Task: estimate the DFT (r2SCAN) result for Mg$_{2}$Sn$_{3}$O$_{8}$ (P6$_{3}$mc).
Answer: theoretical VBM–CBM gap 2.9 eV

Task: estimate the revTPSS result for ZnGa (Cmcm).
Answer: theoretical VBM–CBM gap 0.0 eV

Task: estimate the hybrid DFT (HSE06) result for La$_{2}$O$_{2}$Te (I4/mmm).
Answer: theoretical VBM–CBM gap 2.8 eV

Q: What does hybrid DFT (HSE06) give for Pb$_{3}$UO$_{6}$ (Pnma)?
A: The theoretical VBM–CBM gap is 2.9 eV.

Q: What does hybrid DFT (HSE06) give for Hg$_{3}$Cd$_{8}$RuTe$_{12}$ (P1)?
A: The theoretical VBM–CBM gap is 0.2 eV.

Task: estimate the PBE0 result for Ba17SrCa9O27 (P3m1).
Answer: theoretical VBM–CBM gap 4.5 eV

Q: What does G0W0 with spin-orbit coupling give for InF (Pbcm)?
A: The theoretical VBM–CBM gap is 1.5 eV.

Q: What does hybrid DFT (HSE06) give for Ba2GaN (Pnma)?
A: The theoretical VBM–CBM gap is 0.0 eV.

Q: What does hybrid DFT (HSE06) give for AgTe$_{5}$ (P-1)?
A: The theoretical VBM–CBM gap is 0.0 eV.

Task: estimate the hybrid DFT (HSE06) result for ErBi3O6 (R-3) (remark: 4f levels left out).
Answer: theoretical VBM–CBM gap 3.5 eV

Q: What does G0W0 with spin-orbit coupling give for BaAuO$_{2}$ (C2/m)?
A: The theoretical VBM–CBM gap is 2.9 eV.

Task: estimate the evGW0 result for InAlO$_{3}$ (P6$_{3}$/mmc).
Answer: theoretical VBM–CBM gap 5.0 eV

Q: What does G0W0 with spin-orbit coupling give for Na$_{2}$SnO$_{2}$ (P-1)?
A: The theoretical VBM–CBM gap is 2.9 eV.

Q: What does G0W0 with spin-orbit coupling give for BiIn$_{28}$Ga$_{3}$O$_{48}$ (P-1)?
A: The theoretical VBM–CBM gap is 2.0 eV.

Q: What does hybrid DFT (HSE06) give for LaCu$_{2}$O$_{4}$ (C2/c)?
A: The theoretical VBM–CBM gap is 2.1 eV.

In the lab, BN (F-43m) shows a band gap of 6.4 eV (zincblende, 300 K).
Q: What does hybrid DFT (HSE06) give for c-BN?
A: The theoretical VBM–CBM gap is 5.8 eV.

Task: estimate the hybrid DFT (HSE06) result for FeTiO$_{3}$ (R3c).
Answer: theoretical VBM–CBM gap 2.4 eV

Task: estimate the r2SCAN+rVV10 result for KPb$_{3}$Te$_{4}$ (Cmmm).
Answer: theoretical VBM–CBM gap 0.0 eV

Q: What does DFT (r2SCAN) give for Y2Zn16In (R3m)?
A: The theoretical VBM–CBM gap is 0.0 eV.

As measured, Mo2N (phase not stated) has a band gap of 0 eV (a metal, no gap).
Q: What does DFT (r2SCAN) give for tetragonal Mo$_{2}$N?
A: The theoretical VBM–CBM gap is 0.0 eV.

Q: What does DFT (r2SCAN) give for Ra3Al5 (P63/mmc)?
A: The theoretical VBM–CBM gap is 0.0 eV.

Task: estimate the DD-RSH-CAM with spin-orbit coupling result for MgHgZn$_{2}$S$_{4}$ (I-4).
Answer: theoretical VBM–CBM gap 3.2 eV

Task: estimate the HSE06+D3 result for HgCdSeS (R3m).
Answer: theoretical VBM–CBM gap 0.7 eV

Task: estimate the evGW0 result for Ca2BiScO6 (P21/c).
Answer: theoretical VBM–CBM gap 4.6 eV